{"formula": "rock-salt PbS", "case": "Gd atom occupying a Pb lattice site", "xc": "HSE06", "closest gadolinium–sulfur distance, charge state +1 [angstrom]": 2.81, "off-center displacement of Gd (charge state +1) [angstrom]": 0.01}